DFT results

the reaction Ru(cyclo[CH2CHCHCHCHCH])(cymene)* → Ru(cymene)* + cyclo[CH2CHCHCHCHCH]* on Ru(10-11) (cymene: p-cymene) was studied in harmonic transition-state theory on optB88-vdW//rev-vdW-DF2 (remark: the same calculation in rev-vdW-DF2 missed its lab check on barriers; the barrier may be too low, as DFT didn't follow the whole path; the barrier may be far too high, as the path may not begin at the reactant's lowest pose), where its lg(k$_{fwd}$/s⁻¹) at 200 °C equals 4.9, its lg(k$_{fwd}$/s⁻¹) at 300 °C equals 6.4, its lg(k$_{fwd}$/s⁻¹) at 400 °C equals 7.5 and its base-10 logarithm of the per-site reverse rate constant in s⁻¹ at 300 °C and unit coverages equals -0.3.

Within harmonic transition-state theory on rev-vdW-DF2, the elementary step SiHI$_2$* + * → SiHI* + I* on Mo(111) (remark: this method missed its lab check on barriers; the saddle is mainly another motion than the bond's breaking; a reactant or product has no intact minimum; further bonds break past the saddle) is found to have a lg(k$_{fwd}$/s⁻¹) at 200 °C of 12.1, a lg(k$_{fwd}$/s⁻¹) at 300 °C of 12.2 and a lg(k$_{fwd}$/s⁻¹) at 400 °C of 12.2.